Calculated properties

Ge(111)–Cl (one Cl per surface Ge) after uptake of 0.8 O per nm², 1.25 nm² cell / r²SCAN+rVV10 (remark: a rebuilt layer, which a real surface needn't reach; from a provisional projection) / mean ICOHP of the intact back bonds to Ge before the modification (surface Ge bonded to 1 O of the added atoms): -5.27 eV / mean ICOHP of the intact back bonds to Ge after the modification (surface Ge bonded to 1 O of the added atoms): -5.38 eV